According to r2SCAN, AgZn2In (space group Cm, no. 8) has a bulk resistivity times mean free path along the axis where the product is largest of 14.4 ×10⁻¹⁶ Ω m².
At the r2SCAN level, SrGe2F6 (space group C2/c, no. 15) shows an E_form of -2.87 eV atom⁻¹.
At the r2SCAN level, Ag3Au2In (space group C2/c) shows a mean imaginary part of the interband dielectric function from 800 to 2500 nm of 41.
According to r²SCAN+rVV10, C10H8Br2CdN2 (space group C2/c, no. 15) has an electron mass 7° off the c-axis of 1.6 m₀, a conduction-band effective mass 7° off the bc-plane normal of 12 m₀ and a b-axis electron effective mass of 21 m₀.
According to r²SCAN+rVV10, PbS (space group P63/mmc, no. 194) has a Pb 6s orbital occupancy per atom of 1.9, an occupied Pb 6s band centre relative to the VBM of -8.00 eV, a Pb 6p orbital occupancy per atom of 1.5, a S 3p orbital occupancy per atom of 4.7 and an occupied S 3p band centre relative to the VBM of -3.18 eV.
According to HSE06, TiSnO4 (space group I-4m2, no. 119) has a calculated minimum direct energy gap of 4.32 eV, a calculated band gap with SOC of 3.95 eV and a calculated min. direct gap (incl. SOC) of 4.32 eV.
At the r²SCAN+U level, MnHfSnO6 (space group P42nm, no. 102) shows a Mn 3d orbital occupancy per atom of 4.7, an occupied Mn 3d band centre relative to the VBM of -4.17 eV, a Hf 5d orbital occupancy per atom of 1.6, an occupied Hf 5d band centre relative to the VBM of -3.59 eV, a Sn 5s orbital occupancy per atom of 0.6 and an occupied Sn 5s band centre relative to the VBM of -6.79 eV.
According to r2SCAN, CuSbS (space group Pmn21, no. 31) has a calculated band gap with SOC of 0.00 eV.
At the r2SCAN level, In12GaSn3 (space group P4/mmm, no. 123) shows a volume-normalised absorption cross-section of a small spherical particle in water over 400–700 nm of 4.1 μm²/μm³ and a volume-normalised absorption cross-section of a small spherical particle in water over 700–1350 nm of 1.3 μm²/μm³.
According to r2SCAN, Sc2IrSn (space group P4/mmm, no. 123) has a plasma energy ħω_p of 3.94 eV, a square root of the mean-square Fermi velocity of 4.52 ×10⁵ m/s, a ρ_0 × λ of 15.8 ×10⁻¹⁶ Ω m², a ħω_p,min of 3.58 eV, a largest principal plasma frequency of 4.58 eV and a resistivity scaling figure of merit ρλ for the best axis of 12.2 ×10⁻¹⁶ Ω m².
According to r²SCAN+U, CrHfNbO6 (space group P42nm, no. 102) has an elastic tensor component C11 of 284 GPa, an elastic tensor component C12 of 197 GPa, an elastic tensor component C13 of 155 GPa, an elastic tensor component C33 of 462 GPa, an elastic tensor component C44 of 109 GPa and an elastic tensor component C66 of 218 GPa.
According to r²SCAN+rVV10, AcSeCl (space group Pnma, no. 62) has a m_e* of 0.51 m₀.
At the r2SCAN level, MnSc3N4 (space group Cmmm, no. 65) shows a mean Bader charge on manganese atoms of 1.50 e, a mean Bader charge on scandium atoms of 1.88 e and a mean Bader charge on nitrogen atoms of -1.78 e.
According to r2SCAN, Yb2Co3Ga9 (space group Cmcm, no. 63) has a volume of 15.3 A^3/atom.
According to r²SCAN+rVV10 shifted to the HSE06 gap, La3AsTe6 (space group Cmc21, no. 36) has a long-wavelength refractive index of 3.23, an optical permittivity ε_opt of 10.4, a n at 589 nm of 3.86, a long-wavelength birefringence of 0.289, a birefringence at 589 nm of 1.493 and a direct absorption edge (α = 1 μm⁻¹) of 1.26 eV.
According to r²SCAN+U, K2FePu3O12 (space group C2/m, no. 12) has an E_form of -2.34 eV atom⁻¹.
At the r2SCAN level, CaYSi4 (space group I-4m2, no. 119) (remark: metallic, and in good metals electrons carry most of the heat) shows a bulk modulus divided by modulus of rigidity of 1.90, a longitudinal sound velocity v_L of 6.28 km s⁻¹, a sound velocity v_T (shear mode) of 3.50 km s⁻¹, an average sound velocity of 3.89 km s⁻¹, a Debye temperature (Θ_D) of 427 K and a κ_L,min of 1.0 W/mK.
At the r²SCAN+rVV10 shifted to the HSE06 gap level, C9H17B10NO (space group P-1, no. 2) shows a long-wavelength refractive index of 1.78, an optical permittivity ε_opt of 3.16, a n at 589 nm of 1.82, a long-wavelength birefringence of 0.208, a birefringence at 589 nm of 0.242 and a constringence of 28.
According to r2SCAN, Fe5Ga (space group Cmmm, no. 65) has a volume-normalised absorption cross-section of a small spherical particle in water over 400–700 nm of 17 μm²/μm³ and a volume-normalised absorption cross-section of a small spherical particle in water over 700–1350 nm of 5.4 μm²/μm³.
At the r2SCAN level, Y2PdSi3 (space group Fmmm, no. 69) shows a bulk elastic modulus of 109 GPa.
At the r²SCAN+rVV10 level, KNiUTe3 (space group Cmcm, no. 63) shows an E_form of -0.87 eV atom⁻¹.
According to r²SCAN+rVV10, FrScPuSe5 (space group Cmcm) has a calculated minimum direct energy gap of 0.37 eV and a calculated band gap with SOC of 0.43 eV.
According to r2SCAN, LaAu2As2 (space group I4/mmm, no. 139) has an ε_2^inter(3 eV) of 16 and an ε_2^inter(5 eV) of 7.2.
According to r²SCAN+rVV10, C15H15CuN2O6P (space group P-1) has an electric field gradient (EFG) V_zz at copper nuclei of -12.5 ×10²¹ V/m², an EFG asymmetry (Cu) of 0.15, an absolute value of the nuclear quadrupole coupling constant of copper of 66.3 MHz, a Cu NQR frequency ν_NQR (highest line) of 33.3 MHz, an electric field gradient (EFG) V_zz at phosphorus nuclei of 3.42 ×10²¹ V/m² and an EFG asymmetry (P) of 0.45.